{"formula": "Al6N5P", "sg": "Cm, monoclinic", "case": "cell parameters taken from Ga6N5P", "xc": "GGA-PBEsol", "remark": "doubtful: the gap is so narrow that the bands may be inverted", "conduction-band effective mass [m_e]": 0.24}
{"formula": "GeSiO4", "sg": "Cmmm, orthorhombic", "xc": "DFT-LDA", "D_calc [g/cm3]": 5.401, "average nearest-neighbor distance [Å]": 1.797, "a-axis lattice constant [Å]": 6.014, "unit-cell edge length b [Å]": 6.075, "lattice constant c [Å]": 2.773, "average of the 6 shortest interatomic distances from the Ge site [Å]": 1.867}
{"formula": "Li4MnF8", "sg": "P2, monoclinic", "xc": "PBE+U", "volume per atom [Å3/atom]": 11.6}
{"formula": "MgCdZnO3", "sg": "P3m1, trigonal", "xc": "GGA-PBEsol", "remark": "doubtful", "direction-averaged hole mass mh (harmonic mean) [m_e]": 0.513}